First-principles data

Cl at the coincidence interface of Ru(0001) with Ti(0001), one solute atom per 1.01 nm², matched at 16:13 surface cells, rotated by 13.9°, Ti strained by 2.2% and 2.2% by r2SCAN (remark: this method missed its lab check; an idealized interface, with no sites tried inside the Ti; a lower structure may exist; a lower, rearranged form isn't counted; the conductor would break within itself first) => solute-induced change in the work of separation per solute atom in the Rice-Wang model, solute on the Ti side after fracture (negative = embrittling) -5.77 eV, change in ideal work of separation per area, solute remaining on the Ti surface -0.91 J m⁻²
clean Ir(100) surface after uptake of 27.2 F atoms/nm², reaction F(g) → F(surface), A = 1.18 nm² per surface cell by rev-vdW-DF2//r2SCAN+rVV10 (remark: r2SCAN+rVV10 missed its lab check; a rebuilt layer, which a real surface needn't reach) => mean ΔE_rxn from zero up to this coverage -3.23 eV
BCl₃/GaN(10-10) with Ga–F capping on every top Ga and N–H capping on every top N, coverage 1.01 per nm², reacted: split into BFCl2 (with F from the surface, unbound) and Cl (on Ga), 1 B-Cl bond opened by HSE06-D3//r2SCAN+rVV10 (remark: not checked against measurements; other products may be lower) => reactive chemisorption energy, gas-phase reference (negative = exothermic) -1.48 eV
Al₃Hf [No. 139], freestanding [110]-oriented nanowire, 0.97 nm in diameter,, Al3Ti-type (D022), 24 atoms per axial period, composition Al₁₈Hf₆ by PBEsol on rescaled r2SCAN geometries => g(E_F), electronic density of states per atom at the Fermi level 0.644 states/(eV atom)
C [Fd-3m], As on C's site next to N on C's site, charge +1, spin 1/2, about Cs symmetry, nucleus: C with 3 C at 1.48 to 1.49 Å, with the most spin by r2SCAN on HSE06 geometries => site spin magnetisation (Voronoi-cell integration) 0.605 electrons
ScAl [No. 221], vacancy-mediated migration of Ta, substitutional on the Sc site, paired with V_Sc by RPBE on r2SCAN geometries (remark: the same calculation in r2SCAN missed its lab check) => activation energy of diffusion at a fixed vacancy concentration 1.44 eV
theta-Al2O3 [C2/m], Mg on Al's site next to Mg on Al's site, charge 0, spin 1, on the Al site with 6 O at a mean 1.93 Å and the Al site with 6 O at a mean 1.93 Å, about Ci symmetry, nucleus: Mg with 6 O at 1.96 to 2.13 Å, part of the defect, 2.13 Å from the atom with the most spin, mean of 2 alike by PBEsol on HSE06 geometries (remark: the sign means little, as η is near 1) => C_Q(²⁵Mg) 6.49 MHz
InAl3P4 [P-43m], Ta on Al's site, an ordered alloy by r2SCAN with HSE06 band edges (remark: such peaks were too low in GaN) => emission maximum assuming radiative hole capture by a center of charge 0 1.23 eV